revTPSS run on NaTlS2 [R-3m] (remark: doubtful: it includes the strain energy of another functional's geometry) finished: energy of formation = -0.57 eV per atom
r2SCAN run on LaY2In [P4/mmm] finished: energy of formation = -0.32 eV per atom